First-principles data

ZrFe5O3 [#157] by r2SCAN → lowest optical phonon at the zone centre (negative if imaginary) -104.0 cm⁻¹
PdPt3Zn4 [P4/mmm] by PBEsol → lowest optical phonon at the zone centre (negative if imaginary) 54.03 cm⁻¹
NaLi2BiI6 [#146], +3% biaxial strain in the (0001) plane, other dimensions held by r2SCAN → lowest optical phonon at the zone centre (negative if imaginary) 29.32 cm⁻¹, mean electronic relative permittivity 4.343, long-wavelength refractive index (mean over directions) 2.084, birefringence (extraordinary less ordinary index) -0.025
InGa3Te3Se [#156], +1.5% biaxial strain in the (0001) plane by r²SCAN+D3(BJ) → lowest optical phonon at the zone centre (negative if imaginary) 16.57 cm⁻¹
Ca2ZnSn [#123] by PBEsol → lowest optical phonon at the zone centre (negative if imaginary) 34.25 cm⁻¹
Li2CaTiO4 [#121] by r2SCAN → lowest optical phonon at the zone centre (negative if imaginary) 191.3 cm⁻¹, mean electronic relative permittivity 3.524, long-wavelength refractive index (mean over directions) 1.877, birefringence (extraordinary less ordinary index) -0.008
K2TlVSe4 [I-42m], -1% uniaxial strain along [001] by PET-OMat-S+D3(BJ) (machine-learned potential) → lowest optical phonon at the zone centre (negative if imaginary) 40.18 cm⁻¹
CsKAuP [#11], at 1 GPa by r2SCAN → lowest optical phonon at the zone centre (negative if imaginary) 37.72 cm⁻¹
RbNaNb2O6 [#6], on the lattice of KNaNb2O6 by r2SCAN → lowest optical phonon at the zone centre (negative if imaginary) 45.71 cm⁻¹, mean electronic relative permittivity 4.931, long-wavelength refractive index (mean over directions) 2.221
Ca2FeO3 [P-3m1] by HSE06 → lowest optical phonon at the zone centre (negative if imaginary) 135.8 cm⁻¹
FeCd2Ag [#123] by PBEsol → lowest optical phonon at the zone centre (negative if imaginary) 80.51 cm⁻¹
ilmenite-type MnNiO3 by HSE06 → lowest optical phonon at the zone centre (negative if imaginary) 194.2 cm⁻¹
Na3AgBr3I [#8] by PBEsol → lowest optical phonon at the zone centre (negative if imaginary) 29.12 cm⁻¹, mean electronic relative permittivity 2.863, long-wavelength refractive index (mean over directions) 1.692
In5N2P2As [#160], +2.4% biaxial strain in the (0001) plane by PET-MAD-S 1.6 (machine-learned potential) → lowest optical phonon at the zone centre (negative if imaginary) 34.98 cm⁻¹
Cd4MgS4Te [I-4m2] by PET-MAD-S 1.6 (machine-learned potential) → lowest optical phonon at the zone centre (negative if imaginary) 35.05 cm⁻¹, mean lattice thermal conductivity at 300 K 4.460 W/(m K), lattice thermal conductivity across the c axis at 300 K 5.381 W/(m K), mean lattice thermal conductivity at 300 K with a single isotope of each element 4.564 W/(m K)
TiV2N [P4/nmm] by r2SCAN → lowest optical phonon at the zone centre (negative if imaginary) 115.4 cm⁻¹
In2Al2PSb3 [#25] by PET-OMat-S (machine-learned potential) → lowest optical phonon at the zone centre (negative if imaginary) 41.88 cm⁻¹, mean lattice thermal conductivity at 300 K 10.11 W/(m K), mean lattice thermal conductivity at 300 K with a single isotope of each element 10.17 W/(m K)
Ga3AlAs2Sb2 [#160], -2% uniaxial strain along [1-100] by r2SCAN → lowest optical phonon at the zone centre (negative if imaginary) 41.34 cm⁻¹
LiSrZnF6 [#149], -0.75% biaxial strain in the (0001) plane by HSE06 → lowest optical phonon at the zone centre (negative if imaginary) -406.4 cm⁻¹
TiGeO4 [#119], +1% biaxial strain in the (001) plane by PBEsol → lowest optical phonon at the zone centre (negative if imaginary) 181.5 cm⁻¹, mean lattice thermal conductivity at 300 K 18.87 W/(m K), lattice thermal conductivity across the c axis at 300 K 20.57 W/(m K), lattice thermal conductivity along the c axis at 300 K 15.46 W/(m K), mean lattice thermal conductivity at 300 K with a single isotope of each element 19.15 W/(m K)
MoRu3Si2 [#123] by r2SCAN → lowest optical phonon at the zone centre (negative if imaginary) 77.56 cm⁻¹
KNbTe2 [P63/mmc] by r2SCAN → lowest optical phonon at the zone centre (negative if imaginary) 31.27 cm⁻¹, mean lattice thermal conductivity at 300 K 5.297 W/(m K), lattice thermal conductivity across the c axis at 300 K 6.295 W/(m K), lattice thermal conductivity along the c axis at 300 K 3.301 W/(m K), mean lattice thermal conductivity at 300 K with a single isotope of each element 5.435 W/(m K)
CdSnO3 (cadmium metastannate) [#161] by PBEsol → lowest optical phonon at the zone centre (negative if imaginary) 93.38 cm⁻¹
HfTiNb8 [#65], +3% biaxial strain in the (010) plane by r2SCAN → lowest optical phonon at the zone centre (negative if imaginary) -29.79 cm⁻¹
CsRbLi4BiSb [#25], at 2 GPa by vdW-DF2 → lowest optical phonon at the zone centre (negative if imaginary) 41.47 cm⁻¹
NiRhPt4Al6 [I4/mmm] by r2SCAN → lowest optical phonon at the zone centre (negative if imaginary) 51.60 cm⁻¹
infinite-layer CaCuO2, -2% uniaxial strain along [100] by PBEsol → lowest optical phonon at the zone centre (negative if imaginary) 90.35 cm⁻¹
Cd5STe4 [R3m] by PBEsol → lowest optical phonon at the zone centre (negative if imaginary) 20.89 cm⁻¹
Sr2CuO3 (distrontium cuprate) [#71], +2% biaxial strain in the (010) plane by HSE06 → lowest optical phonon at the zone centre (negative if imaginary) 111.3 cm⁻¹
L12 ScRh3, on the lattice of TaRh3 by PBEsol → lowest optical phonon at the zone centre (negative if imaginary) 162.3 cm⁻¹
Ge3SeS5 [#146] by HSE06+D3(BJ) → lowest optical phonon at the zone centre (negative if imaginary) 103.7 cm⁻¹
FeIr7 [#225], at 15 GPa by SevenNet-l3i5 (machine-learned potential) (remark: not the ground state) → lowest optical phonon at the zone centre (negative if imaginary) 65.65 cm⁻¹